CdIn4As4Se (space group R3m) by r2SCAN+rVV10 → rms vibrational amplitude of cadmium along a single axis at T = 0 K 0.047 Å, rms vibrational amplitude of indium along a single axis at T = 0 K 0.042 Å, rms vibrational amplitude of arsenic along a single axis at T = 0 K 0.044 Å, rms vibrational amplitude of selenium along a single axis at T = 0 K 0.046 Å
Ba<sub>8</sub>PdGa<sub>2</sub> (space group C2/m) by DFT-r2SCAN → EFG tensor eigenvalue V<sub>zz</sub> for Pd 3.54 ×10²¹ V/m², EFG asymmetry parameter η at the Pd site 0.51, magnitude of C<sub>Q</sub>(Pd) 56.4 MHz, maximum palladium nuclear quadrupole resonance (NQR) frequency 16.2 MHz, EFG tensor eigenvalue V<sub>zz</sub> for Ga -4.25 ×10²¹ V/m², EFG asymmetry parameter η at the Ga site 0.75